Simulation summary

ordered Hf0.5Zr0.5O2 [Pc], defect pair of aluminum on the hafnium site and fluorine on the oxygen site, polar orthorhombic polymorph, (001) planes occupied alternately by hafnium and zirconium, defect of net charge 0 at the oxygen position 2.04 to 2.13 Å from 2 Hf and 2.17 Å from 1 Zr
functional: r2SCAN meta-GGA
remark: such values missed their lab check
O 1s BE shift vs. defect-free bulk in the initial-state approximation (single atom 2.9 Å from the defect centre, higher-valued of 2 environments at this distance): 0.07 eV
defect-induced change in the 1s binding energy of one oxygen atom 3.2 Å from the center of the defect (initial-state model, relative to the perfect crystal): 0.04 eV
defect-induced change in the 1s binding energy of one oxygen atom 3.3 Å from the center of the defect (initial-state model, relative to the perfect crystal): 0.06 eV
defect-induced change in the 1s binding energy of one oxygen atom 3.4 Å from the center of the defect (initial-state model, relative to the perfect crystal): 0.11 eV
defect-induced change in the 1s binding energy of one oxygen atom 3.6 Å from the center of the defect (initial-state model, relative to the perfect crystal): 0.23 eV
defect-induced change in the 1s binding energy of one oxygen atom 3.7 Å from the center of the defect (initial-state model, relative to the perfect crystal): 0.00 eV

quartz (silicon dioxide) [P3221], defect pair of boron on the silicon site and hafnium on the silicon site, net charge -1 e
functional: r2SCAN meta-GGA
remark: such values missed their lab check
defect-induced change in the 1s binding energy of one oxygen atom 4.2 Å from the center of the defect (initial-state model, relative to the perfect crystal): -0.88 eV
defect-induced change in the 2p binding energy of one silicon atom 4.7 Å from the center of the defect (initial-state model, relative to the perfect crystal): -0.84 eV

zinc(II) oxide, interstitial hydrogen atom, net charge +1 e
functional: r2SCAN meta-GGA
remark: such values missed their lab check
defect-induced change in the 1s binding energy of one oxygen atom 1.0 Å from the center of the defect (initial-state model, relative to the perfect crystal): 1.69 eV
initial-state chemical shift of the O 1s binding energy with respect to the defect-free host, averaged over 3 atoms located 2.7 Å from the center of the defect: 0.58 eV
initial-state chemical shift of the O 1s binding energy with respect to the defect-free host, averaged over 6 atoms located 3.3 Å from the center of the defect: 0.40 eV
defect-induced change in the 1s binding energy of one oxygen atom 4.3 Å from the center of the defect (initial-state model, relative to the perfect crystal): 0.69 eV

bixbyite indium sesquioxide, palladium on the indium site, charge state +1, at the In site with 6 O neighbors at 2.18 Å
functional: r2SCAN meta-GGA
remark: such values missed their lab check
initial-state chemical shift of the O 1s binding energy with respect to the defect-free host, averaged over 6 atoms located 2.0 Å from the center of the defect: 0.93 eV
initial-state chemical shift of the O 1s binding energy with respect to the defect-free host, averaged over 2 atoms located 4.1 Å from the center of the defect: 0.38 eV

m-hafnium dioxide, interstitial copper atom, net charge -1 e
functional: r2SCAN meta-GGA
remark: such values missed their lab check
initial-state O 1s core-level binding-energy shift relative to the perfect crystal (single atom 2.0 Å from the defect center, lower value of the 2 inequivalent sites at that distance): 0.04 eV
O 1s BE shift vs. defect-free bulk in the initial-state approximation (single atom 2.0 Å from the defect centre, higher-valued of 2 environments at this distance): 0.43 eV
initial-state O 1s core-level binding-energy shift relative to the perfect crystal (single atom 2.4 Å from the defect center, lower value of the 2 inequivalent sites at that distance): -0.33 eV
O 1s BE shift vs. defect-free bulk in the initial-state approximation (single atom 2.4 Å from the defect centre, higher-valued of 2 environments at this distance): -0.04 eV
initial-state O 1s core-level binding-energy shift relative to the perfect crystal (single atom 2.8 Å from the defect center, lower value of the 2 inequivalent sites at that distance): -0.22 eV
O 1s BE shift vs. defect-free bulk in the initial-state approximation (single atom 2.8 Å from the defect centre, higher-valued of 2 environments at this distance): -0.14 eV

InGaZnO4 [P2/m], N on O's site next to Si on Ga's site, Ga and Zn ordered in rows, charge +2, on the O site with 2 Ga at 1.90 Å and 2 Zn at 1.99 to 2.34 Å
functional: r2SCAN meta-GGA
remark: such values missed their lab check
defect-induced change in the 1s binding energy of one oxygen atom 1.5 Å from the center of the defect (initial-state model, relative to the perfect crystal): 1.85 eV
defect-induced change in the 1s binding energy of one oxygen atom 2.1 Å from the center of the defect (initial-state model, relative to the perfect crystal): 1.67 eV
initial-state O 1s core-level binding-energy shift relative to the perfect crystal (single atom 2.2 Å from the defect center, lower value of the 2 inequivalent sites at that distance): 0.79 eV
O 1s BE shift vs. defect-free bulk in the initial-state approximation (single atom 2.2 Å from the defect centre, higher-valued of 2 environments at this distance): 0.98 eV
defect-induced change in the 1s binding energy of one oxygen atom 3.2 Å from the center of the defect (initial-state model, relative to the perfect crystal): 0.81 eV
defect-induced change in the 1s binding energy of one oxygen atom 3.4 Å from the center of the defect (initial-state model, relative to the perfect crystal): 0.43 eV

corundum (aluminium oxide), defect pair of carbon on the oxygen site and chlorine on the oxygen site, net charge +1 e
functional: r2SCAN meta-GGA
remark: such values missed their lab check
defect-induced change in the 1s binding energy of one oxygen atom 3.3 Å from the center of the defect (initial-state model, relative to the perfect crystal): 0.10 eV
initial-state chemical shift of the O 1s binding energy with respect to the defect-free host, averaged over 2 atoms located 3.6 Å from the center of the defect: 0.66 eV
defect-induced change in the 1s binding energy of one oxygen atom 3.7 Å from the center of the defect (initial-state model, relative to the perfect crystal): 0.36 eV
defect-induced change in the 1s binding energy of one oxygen atom 3.9 Å from the center of the defect (initial-state model, relative to the perfect crystal): 0.71 eV
defect-induced change in the 1s binding energy of one oxygen atom 4.0 Å from the center of the defect (initial-state model, relative to the perfect crystal): 0.63 eV
defect-induced change in the 1s binding energy of one oxygen atom 4.5 Å from the center of the defect (initial-state model, relative to the perfect crystal): 0.62 eV

rutile germanium oxide [P42/mnm], zirconium on the germanium site, net charge 0 e
functional: r2SCAN meta-GGA
remark: such values missed their lab check
initial-state O 1s core-level binding energy shift relative to the pristine crystal, averaged over 4 atoms at 2.0 Å from the defect center (lower value of 2 inequivalent site types at that distance): -0.38 eV
mean O 1s BE shift vs. defect-free bulk in the initial-state approximation (2 atoms 2.0 Å from the defect centre, higher-valued of 2 groups at this distance): -0.17 eV
initial-state chemical shift of the Ge 2p binding energy with respect to the defect-free host, averaged over 2 atoms located 2.9 Å from the center of the defect: -0.08 eV
initial-state chemical shift of the O 1s binding energy with respect to the defect-free host, averaged over 4 atoms located 3.3 Å from the center of the defect: 0.08 eV
initial-state chemical shift of the O 1s binding energy with respect to the defect-free host, averaged over 3 atoms located 3.5 Å from the center of the defect: -0.07 eV
initial-state chemical shift of the O 1s binding energy with respect to the defect-free host, averaged over 2 atoms located 5.2 Å from the center of the defect: 0.11 eV

β-Ga2O3 [C2/m], Sn on Ga's site next to a vacancy of Ga, charge -2, on the Ga site with 4 O at 1.84 to 1.87 Å
functional: r2SCAN meta-GGA
remark: such values missed their lab check
initial-state chemical shift of the O 1s binding energy with respect to the defect-free host, averaged over 2 atoms located 2.0 Å from the center of the defect: -0.85 eV
initial-state chemical shift of the O 1s binding energy with respect to the defect-free host, averaged over 4 atoms located 2.1 Å from the center of the defect: -0.88 eV
initial-state chemical shift of the O 1s binding energy with respect to the defect-free host, averaged over 2 atoms located 3.8 Å from the center of the defect: -1.97 eV

MgO [Fm-3m], Sn on Mg's site, charge 0
functional: r2SCAN meta-GGA
remark: such values missed their lab check
initial-state chemical shift of the O 1s binding energy with respect to the defect-free host, averaged over 6 atoms located 2.3 Å from the center of the defect: 0.00 eV

monoclinic zirconium oxide, defect pair of aluminum on the zirconium site and fluorine on the oxygen site, O site (3 × Zr, 2.05–2.16 Å), q = 0
functional: r2SCAN meta-GGA
remark: such values missed their lab check
defect-induced change in the 1s binding energy of one oxygen atom 3.3 Å from the center of the defect (initial-state model, relative to the perfect crystal): 0.07 eV
defect-induced change in the 1s binding energy of one oxygen atom 3.4 Å from the center of the defect (initial-state model, relative to the perfect crystal): -0.01 eV
defect-induced change in the 1s binding energy of one oxygen atom 3.6 Å from the center of the defect (initial-state model, relative to the perfect crystal): -0.05 eV
defect-induced change in the 1s binding energy of one oxygen atom 3.7 Å from the center of the defect (initial-state model, relative to the perfect crystal): 0.08 eV
initial-state chemical shift of the O 1s binding energy with respect to the defect-free host, averaged over 2 atoms located 3.8 Å from the center of the defect: 0.04 eV
defect-induced change in the 1s binding energy of one oxygen atom 5.2 Å from the center of the defect (initial-state model, relative to the perfect crystal): 0.14 eV

cubic Y2O3 [Ia-3], interstitial H next to interstitial H, charge 0
functional: r2SCAN meta-GGA
remark: such values missed their lab check
defect-induced change in the 1s binding energy of one oxygen atom 1.3 Å from the center of the defect (initial-state model, relative to the perfect crystal): -0.10 eV
initial-state O 1s core-level binding-energy shift relative to the perfect crystal (single atom 2.4 Å from the defect center, lower value of the 2 inequivalent sites at that distance): -0.10 eV
O 1s BE shift vs. defect-free bulk in the initial-state approximation (single atom 2.4 Å from the defect centre, higher-valued of 2 environments at this distance): 1.75 eV
defect-induced change in the 1s binding energy of one oxygen atom 3.1 Å from the center of the defect (initial-state model, relative to the perfect crystal): -0.13 eV
defect-induced change in the 1s binding energy of one oxygen atom 3.6 Å from the center of the defect (initial-state model, relative to the perfect crystal): 0.26 eV
defect-induced change in the 1s binding energy of one oxygen atom 4.0 Å from the center of the defect (initial-state model, relative to the perfect crystal): -0.14 eV